DFT results

formula & symmetry & case & method & remark & result \\
\hline
α-cristobalite SiO$_{2}$(101) with a single-silanol density of 4.9 nm⁻² & - & band of the antisymmetric C-H stretch of CH3 bonded to In (4 modes per cell) at the reacting site after the step O-H* + InMe3 → O-InMe2* + CH4, A$_{cell}$ = 1.6 nm² & DFT-PBEsol & such values missed their lab check in r2SCAN+rVV10; the product may have lower forms & intensity-weighted centroid of the harmonic frequencies 3074 cm⁻¹ \\
rutile SnO$_{2}$ STGB with boundary plane (221) and tilt axis [1$\bar{1}$0] & - & - & DFT-HSE06 & not checked against measurements; the cut leaves faces that lie above the crystal's plain ones & separation work 1.86 J m-2 \\
amorphous In-Ga mixed oxide with a molar In-to-Ga ratio of 1:1 & - & O atom (bonded to 4 In at 2.07 to 2.36 Å), defect-free quenched configuration #4 & r²SCAN with semicore states & such values missed their lab check; a learned potential made the glass & nuclear quadrupole coupling constant C_Q of ¹⁷O -3.28 MHz \\
wz-GaN:Zn,Nb with 33.3% Zn and 16.7% Nb as percentages of all cation sites & - & fully relaxed, single Ga$_{24}$Zn$_{16}$Nb$_{8}$N$_{48}$ SQS & DFT-r2SCAN & not checked against measurements & a 3.267 Å; lattice parameter c 5.221 Å \\
ionizing collision of an electron with a free IrCl(CO) molecule producing Ir(CO) + Cl⁺ + 2e & - & - & ωB97M-V//ωB97X-D3(BJ) & not checked against measurements & thermochemical threshold at 0 K 16.49 eV \\
atomic H adsorbed on Mo(110) precovered with 2.3 C6H6 per nm² & - & 1.75 nm² cell & rev-vdW-DF2 & - & d(H_ads–Mo_surf), shortest 1.93 Å \\
α-In$_{2}$Se$_{3}$ vdW bilayer stacked AbBcA BaCcB with fourfold coordination in the two outer cation planes & - & strain: -2% biaxial, stacking order: bottom → top, anions: uppercase & optB86b-vdW & not checked against measurements; a layer's own planes slip at some shifts, so it may keep its form only by symmetry & calculated E$_{g}$ 0.56 eV \\
Si-C bond breaking by HF in the water-solvated Si(OH)F$_{2}$-CH$_{3}$ cluster model of a low-permittivity organosilicate & - & associative attack at 1 molar etchant, with 3 more water molecules included explicitly & r²SCAN-D4/SMD//B3LYP-D4 & this method missed its lab check & Gibbs free energy barrier at 25 °C (largest rise from the reactants or any preceding minimum) 130.4 kJ/mol; log10 of the pseudo-first-order Eyring rate constant per bond in s⁻¹ at 25 °C and 1 mol/L etchant -10.1 \\
β-Si$_{3}$N$_{4}$ & - & C dopant on a N site neighboring a Ge dopant on a Si site, charge -1, C1 symmetry, local vibrational mode: the only one & HSE06 at r²SCAN's lattice & - & ω$_{harm}$ 1196 cm⁻¹ \\
rhombohedral LiNbO$_{3}$ & R3c & Zn dopant on a Nb site & DFT-r2SCAN & - & d$_{NN}$(Zn–O) at q = +3 1.85 Å; Δr(Zn) from the lattice site, q = +3 1.06 Å; d$_{NN}$(Zn–O) at q = +2 1.84 Å; Δr(Zn) from the lattice site, q = +2 1.02 Å; d$_{NN}$(Zn–O) at q = +1 1.91 Å; Δr(Zn) from the lattice site, q = +1 0.64 Å \\
ligand dissociation Rh(C$_{2}$H$_{4}$)$_{2}$(acac)* → acac* + Rh(C$_{2}$H$_{4}$)$_{2}$* on the (111) facet of Rh & - & acac: acetylacetonate & r²SCAN+rVV10//rev-vdW-DF2 & the same calculation in rev-vdW-DF2 missed its lab check; it probably has a faster way to split; the slab's lower magnetic state isn't used & E$_{TS}$ − E$_{IS}$, with the adsorbed reactant as initial state 0.56 eV; transition-state energy relative to the gas-phase reactant -2.56 eV \\
amorphous Al2O3 with 7.2 OH per nm² & - & C atom (in a molecule with no bond to the surface; bonded to 2 C and S) of intact adsorbed PhSH, coverage 0.90 per nm² & HSE06 ΔSCF on r²SCAN+rVV10 geometries & its lab check passed, but had no case like this; one small patch, and a learned potential made the glass; the surface is metastable, as it has a lower form & E$_{B}$(C 1s) (adsorbate-free surface E$_{vac}$ = 0, calibrated to one experimental line) 291.09 eV \\
clean TiN(100) slab & - & C atom (bonded to O and 2 C, and to Ti of the surface) of intact adsorbed acetone, θ = 0.86 nm⁻² & RPBE ΔSCF on r²SCAN+rVV10 geometries & not checked against measurements & core-level C 1s binding-energy shift (relative to C bonded to O and 2 C in gaseous acetone, after adding the adsorbate-free surface's work function) -6.17 eV \\
first transition state in the aqueous cleavage of the Si-H bond of SiH3-H by F⁻ & - & 3 further explicit waters, etchant at 1 mol/L, associative path; at this point: Si-F forms & ωB97M-V/SMD//B3LYP-D4 & - & WBI of the Si–H bond to the leaving group 0.95; net atomic charge of the silicon centre from intrinsic atomic orbitals 0.62 e; leaving H atom charge (IAO) -0.17 e; Wiberg bond index (WBI) for the incipient Si–F bond 0.12 \\
gaseous Sn(OH)⁻ & - & anion of: hydroxotin & ωB97M-V//ωB97X-D3(BJ) & - & ground state multiplicity M 3 \\
the gas-phase dissociative ionization e⁻ + Hf(MeCp)(NMe2)2 → Hf(NMe2)2 + MeCp⁺ + 2 e⁻ & - & - & r²SCAN-D4//ωB97X-D3(BJ) & not checked against measurements; a ground state's spin is unsure & thermochemical threshold at 0 K 12.15 eV \\
CH$_{2}$ICH$_{2}$ + H⁻ channel of DEA to gaseous C$_{2}$H$_{5}$I & - & parent molecule: iodoethane & PBE0-D3(BJ)//ωB97X-D3(BJ) & not checked against measurements & thermochemical threshold at 0 K 3.33 eV \\
neutral Ge atom interacting with a neutral Sb atom in vacuum & - & collision: head-on, energy: CM frame, electronic state: lowest found & scalar-relativistic Hartree-Fock & not checked against measurements & minimum approach distance at an energy of 1 eV 2.050 Å; minimum approach distance at an energy of 3 eV 1.910 Å; minimum approach distance at an energy of 10 eV 1.674 Å; minimum approach distance at an energy of 30 eV 1.421 Å; minimum approach distance at an energy of 100 eV 1.134 Å; minimum approach distance at an energy of 300 eV 0.898 Å \\
organosilicate glass (SiCOH) with CH3/Si = 1 (Si$_{22}$C$_{22}$O$_{33}$H$_{66}$ model) & - & one He atom, most favorable site in one cell, center to nearest glass atom 2.59 Å before insertion, shortest contact after insertion 2.63 Å for He–H, no thermal motion & r²SCAN+rVV10 & the glass is a bond-switching model & He Bader charge -0.01 e; maximum atomic displacement of the glass 0.09 Å; energy cost of deforming the glass 0.00 eV \\
bixbyite In2O3 & Ia-3 & W on In's site, C2-symmetric In site, charge +3, no free-carrier scattering, 1e20 defects/cm³ & PBEsol (partly with r²SCAN force constants) + T-matrix and Boltzmann transport & the same calculation in r2SCAN missed its lab check on dopants that give free carriers; the defect's scattering is probably a little low & 200 K lattice thermal conductivity 15.4 W/m-K; 400 K lattice thermal conductivity 7.71 W/m-K; 600 K lattice thermal conductivity 5.40 W/m-K \\
Si-terminated tetragonal WSi$_{2}$(112) with one W atom 1.2 Å below the surface replaced by Cu & - & - & RPBE on rescaled rev-vdW-DF2 geometries & the same calculation in rev-vdW-DF2 missed its lab check on pure metals & substitution energy of Cu for W relative to bulk Cu and bulk W 1.91 eV; impurity segregation energy, E(this site) − E(same site type 5.1 Å deep) -0.39 eV \\
zinc blende Si$_{0.5}$Ge$_{0.5}$ & F$\bar{4}$3m & interstitial Fe atom, chemically ordered alloy, total spin moment of 3 μ_B in the +1 charge state and 2 μ_B in the 0 charge state & HISS & - & ΔQ (+1/0) 1.53 amu^½ Å; maximum atomic displacement between charge states +1 and 0 0.12 Å \\
TaC & Fm$\bar{3}$m & solute W atoms, rich limits from the elemental reference phases or the onset of spontaneous vacancy formation, neglecting secondary compound phases & optB86b-vdW on r²SCAN geometries & not checked against measurements & equilibrium E$_{a}$ for interstitial diffusion from the ground-state site, Ta-rich 11.02 eV; equilibrium E$_{a}$ for interstitial diffusion from the ground-state site, C-rich 11.61 eV \\
NiSi & Pnma & dissolved Fe, rich limits set by the pure elements or spontaneous vacancies, ignoring other compounds & RPBE on r²SCAN geometries & the same calculation in r2SCAN missed its lab check; this route is in doubt & equilibrium activation energy Q for diffusion via Ni vacancies in the Ni-rich limit, measured from its lowest-energy site 4.28 eV; activation energy for Ni-vacancy-mediated diffusion at equilibrium under Si-rich conditions, referenced to the most stable site 3.35 eV \\